Computed values

When Co2Al2WTi [Pm] is calculated with r²SCAN+rVV10, the calculated band gap is 0.00 eV. We ran WC on LaPdSn [F-43m] and found that its density of states within about 0.2 eV of the Fermi level is 1.727 states/eV per atom and its mean Fermi velocity is 1.873 10⁵ m/s. When PbSi4 [I-4m2] is calculated with PBEsol, the volume is 23.2 Å³/atom. We ran r2SCAN on ZrZn3Cs2F12 [R-3m] and found that its calculated band gap is 4.32 eV. When MoW [Cmmm] (+1% uniaxial strain along [001]) is calculated with PBEsol (remark: without LO-TO splitting), the highest zone-center phonon is 246 cm-1. When CrTaV2C4 [C2/m] is calculated with PBEsol, the formation energy is -0.37 eV/atom. When WPtS4 [P2/m] (at 0.5 GPa) is calculated with vdW-DF-cx, the density of states within about 0.2 eV of the Fermi level is 0.474 states/eV per atom. We ran rev-vdW-DF2 on MoNbS2Se2 [P-6m2] (-3% biaxial strain in the (0001) plane) and found that its strain normal to the (0001) plane is 1.340 %. When AlInScN3 [P-3m1] is calculated with PET-OMAD-S (machine-learned potential), the elastic constant C44 is 121.3 GPa, the Poisson's ratio (Hill average) is 0.223, the longitudinal speed of sound in a polycrystal is 8.029 km/s, the transverse speed of sound in a polycrystal is 4.794 km/s and the elastic Debye temperature is 718.0 K. We ran WC on Hf3CN2 [P-3m1] (+1.6% biaxial strain in the (0001) plane) and found that its density of states within about 0.2 eV of the Fermi level is 0.280 states/eV per atom. When Sn3STe2 [P3m1] (P3m1 order with 17% unlike pairs) is calculated with PBE, the formation energy is -0.31 eV/atom. When AlCu2Co [R3m] is calculated with PET-OMat-S (machine-learned potential), the volume is 12.3 Å³/atom. When a sheet of Mo2SeS3 is calculated with GFN1-xTB (tight binding), the hole mass (harmonic mean over directions) is 1.312 m_e. We ran PBE+D3(BJ) on Li2P3 [C2/m] (at 4.5 GPa) and found that its lattice constant a is 5.679 Å, its lattice constant b is 14.89 Å, its lattice constant c is 4.233 Å, its density is 2.161 g/cm³, its mean distance to the nearest neighbour is 2.214 Å and its shortest distance from Li to its first shell of neighbours is 2.257 Å. We ran PBE0@PBE on Rh2O3(II)-type In2O3 (+1% biaxial strain in the (001) plane) and found that its calculated band gap is 3.06 eV. Experimentally, unstrained In2O3 (bixbyite) has a band gap of 2.9 eV (direct, dipole-forbidden). When WCrO6 [Cmmm] is calculated with PET-OMAD-S (machine-learned potential) (remark: without LO-TO splitting), the highest zone-center phonon is 993 cm-1.